First-principles data

amorphous indium gallium oxide with an atomic In:Ga ratio of 1:2, In atom (bonded to 6 O; 2.77 Å from the defect) at an O vacancy holding two H (charge 0; as two H on metals; the missing O was bonded to 1 In and 2 Ga; nearest metals Ga at 2.0 Å, Ga at 2.2 Å, In at 2.3 Å, Ga at 2.8 Å and Ga at 3.5 Å) / r²SCAN (remark: such values missed their lab check, which had only other elements; a learned potential made the glass) / ¹¹⁵In NQCC (C_Q) -202 MHz / η_Q 0.54
SiC (P63mc), interstitial Li at the quadruple Shockley stacking fault (4,4) on (0001), 4H polytype, Zhdanov numbers counted towards the Si face, charge +1 / PBEsol on rescaled r2SCAN geometries (VASP) (remark: not checked against measurements; uncertain by about 0.01 eV from the potential step across the fault) / ΔE_seg, lowest-energy site close to the fault middle, measured from the energetically favoured side of the polar fault, negative when bound 0.063 eV